{"compound": "tetragonal Ti2Co4GaAl intermetallic", "space_group": "P4/mmm", "method": "r2SCAN", "net magnetic moment μ [μB/atom]": 0.00}
{"compound": "orthorhombic LaMgGe2 (lanthanum magnesium germanide)", "space_group": "Pnma", "method": "r2SCAN", "(ρλ)_max (worst transport axis) [×10⁻¹⁶ Ω m²]": 53.0}